formula, symmetry, case, functional, remark, result
monoclinic KTl2TaO4, Cm, (001)-plane biaxial strain: -1%, r2SCAN, -, total energy per atom referenced to zero strain 0.741 meV per atom; mean in-plane normal stress in the tension-positive convention -0.568 GPa
monoclinic ScSO, Cm, -, LDA, doubtful: it includes the strain energy of another functional's geometry, formation energy referenced to the C2/m phases of ScO2 and ScS2 94.62 meV per atom